First-principles data

Within r2SCANh, ordered Ge₀.₅Si₀.₅O₂ (Cmmm) is found to have a calculated VBM–CBM gap of 4.43 eV.
FeMnNiPt (Pmmm) was studied in LDA, where its ΔEf equals -0.09 eV/atom.
Within r2SCAN+rVV10, Al₂As₃In (P3m1) is found to have a calculated VBM–CBM gap of 0.00 eV.
Within LDA, a free-standing 2D crystal of BiSbSeTe₂ (remark: doubtful) is found to have an ionization potential (IP) of 5.44 eV.